Calculations on ordered In₀.₄Ga₀.₂Al₀.₄As (Imm2) with r²SCAN yield a V/N of 25.0 Å3/atom. Calculations on CoFeTa₄ (I422) with GGA-PBEsol yield a c33 of 365.1 GPa, a c44 of 66.63 GPa, a ν_VRH of 0.364, a polycrystalline longitudinal sound velocity of 4.653 km/s, an aggregate shear-wave velocity VS of 2.150 km/s and a θD from the mean sound velocity of 291.5 K. Calculations on Re substituting for Ti in Ti2Ag (I4/mmm) (1 in 18) with GGA-PBEsol yield an energy of substitution of 0.63 eV. Calculations on Li substituting for Ge in thortveitite-type In2Ge2O7 (C2/m) (1 in 6) with GGA-PBEsol yield a net spin magnetic moment per cell of 3 μB and a largest on-site spin moment of 0.715 μB. Calculations on AuRa₂O₃(001) (Immm) (6.7 Å film) with r2SCAN+SOC yield a workfunction of 1.32 eV. With GGA-PBEsol, we obtain for Nb₂Al₂C₃ (C2/m) a heat of formation of -0.04 eV/atom. With r2SCAN+rVV10, we obtain for a neutral Si vacancy (site 4 of 7) in PdNi7GeSi7 (Pm) (32-atom cell) a density of states N(E) averaged over approximately EF ± 0.4 eV of 0.289 states/eV per atom. Calculations on Ni₃Ru₂Cu₂Mo (Pmm2) with PET-OMat-S (machine-learned potential) yield a V/N of 12.5 Å3/atom. With r2SCAN+SOC, we obtain for the (110) surface of PdSn (Pnma) (6.6 Å film) a workfunction of 4.43 eV. Calculations on a neutral Se vacancy (next to 1 Cd and 3 Hg) in Cd3Hg2Se2Te3 (Cm) (30-atom cell) with TPSSh yield a theoretical maximum bandgap in the neighbourhood of the Fermi energy of 1.347 eV and a theoretical occupied-unoccupied gap of 1.347 eV. With HSE, we obtain for a Pb dopant on an Ag site (Pb_Ag) (site 1 of 5) in CuAg₁₂Au₃ (P4/mmm) (1 in 24) an energy of substitution of 0.21 eV. Calculations on CuIrBa₂O₆ (Fm3̄m) with r²SCAN yield a spin polarization near EF of -6.32 % and a largest on-site spin moment of 1.284 μB. With HSE, we obtain for InZn₃AgS₅ (P1) a theoretical maximum bandgap in the neighbourhood of the Fermi energy of 2.401 eV and a theoretical occupied-unoccupied gap of 2.401 eV. With r2SCAN+D3(BJ)+SOC, we obtain for cubic ZrCaF₆(001) (Fm3̄m) (12.8 Å film) an ionization potential of 9.84 eV. Calculations on an As dopant on a P site (As_P) in Cu₂PS₄ (I4̄2m) (1 in 8) with SevenNet-l3i5 (machine-learned potential) yield an energy of substitution of 0.98 eV. Calculations on the (101) surface of Rb2PoCl6 (I4/m) (17.9 Å film) with HSE yield an avg. NN distance rNN of 2.773 Å, a vertical distance between the film's topmost and bottommost nuclei of 15.22 Å and a closest atom–atom distance of 2.579 Å. With r²SCAN, we obtain for Ga₃NiSr (I4mm) a theoretical VBM–CBM gap of 0.00 eV. Calculations on a film, in (100) orientation, of Pt₂FeTi (about 8 Å thick ({110} on the underlying tetragonal axes), with Ni for the outermost Fe) with r²SCAN (remark: doubtful) yield a workfunction of 4.58 eV. Calculations on a Zn dopant on an Ag site (Zn_Ag) (13-fold site) in SnAg₂ (P6̄2m) (1 in 18) with GGA-PBEsol yield an energy of substitution of 0.39 eV. With MACE-MPA-0 (machine-learned potential), we obtain for Bi₂Ca₃Sb (P6₃/mcm) a GH of 20.23 GPa, a Hill-averaged Young's modulus of 51.25 GPa, a c11 of 59.42 GPa, a c12 of 26.49 GPa, a c13 of 11.32 GPa and a c33 of 120.2 GPa. With r²SCAN, we obtain for a neutral B vacancy in Al2BAs3 (I-4m2) (30-atom cell) a theoretical maximum bandgap in the neighbourhood of the Fermi energy of 1.263 eV and a theoretical occupied-unoccupied gap of 0.000 eV. With HSE, we obtain for MgGeSbAs (I2₁2₁2₁) a lattice parameter a of 6.103 Å, a b of 6.246 Å, a cell length c of 11.65 Å, a theoretical density of 4.392 g/cm^3, an avg. NN distance rNN of 2.552 Å and an average distance between Sb and its 4 nearest neighbours of 2.702 Å. With GAM, we obtain for a Cr dopant on a Ge site (Cr_Ge) in La₂MgGeO₆ (R3̄) (1 in 4) a theoretical maximum bandgap in the neighbourhood of the Fermi energy of 2.137 eV and a theoretical occupied-unoccupied gap of 0.000 eV. Calculations on a C dopant on a P site (C_P) in BeGePAs (Cc) (1 in 8) with MACE-MPA-0+D3(BJ) (machine-learned potential) yield an energy of substitution of 2.49 eV.